DFT (r2SCAN) gives YCu₃O₃ [#13] a calculated band gap of 0.99 eV.
DFT (r2SCAN) predicts that MgGa2SiO6 [Cmcm] has a calculated band gap of 4.49 eV.
r²SCAN+U predicts that SrLa₂MnO₆ [#62] has a calculated band gap of 1.33 eV.
hybrid DFT (HSE06) predicts that CsLiMnS₂ [#119] has a calculated band gap of 3.52 eV.
DFT (r2SCAN) predicts that Nb₂Si [#62] has a calculated band gap of 0.00 eV.
DFT (r2SCAN) gives Sc2TiSi [P4/nmm] a calculated band gap of 0.00 eV.
DFT (r2SCAN) gives Zr₃CoZn [#34] a calculated band gap of 0.00 eV.
r²SCANh gives TiP₂TeSe₅ [#9] a calculated band gap of 1.77 eV.
r²SCAN+rVV10 predicts that In₂SiS₅ [#14] has a calculated band gap of 2.04 eV.
hybrid DFT (HSE06) predicts that pyrite-type MgTe₂ [#205] has a calculated band gap of 1.87 eV.
hybrid DFT (HSE06) gives Y₂O₂(CN₂) [#164] a calculated band gap of 5.20 eV.
hybrid DFT (HSE06) predicts that K₄BeP₂ [#43] has a calculated band gap of 1.81 eV.